[DFT-r2SCAN] Ta2Nb3Mo4 (P-3m1): shear modulus μ = 72.9 GPa, modulus of elasticity = 197 GPa, Poisson ratio = 0.35, density ρ = 11.3 g/cm³, modulus of hydrostatic compression = 224 GPa, universal anisotropy index A^U = 0.86
[DFT-r2SCAN] NiCuIn4 (P4/mmm): shear modulus μ = 38.6 GPa, modulus of elasticity = 100 GPa, Poisson ratio = 0.30, density ρ = 8.01 g/cm³, modulus of hydrostatic compression = 82.1 GPa, universal anisotropy index A^U = 0.01
[DFT-r2SCAN] NbRu3P2 (Pmc21): shear modulus μ = 101 GPa, modulus of elasticity = 269 GPa, Poisson ratio = 0.33, density ρ = 9.30 g/cm³, modulus of hydrostatic compression = 258 GPa, universal anisotropy index A^U = 0.14
[DFT-r2SCAN] LaPdZn (P6_3/mmc): shear modulus μ = 11.4 GPa, modulus of elasticity = 32.5 GPa, Poisson ratio = 0.43, density ρ = 7.64 g/cm³, modulus of hydrostatic compression = 71.5 GPa, universal anisotropy index A^U = 3.9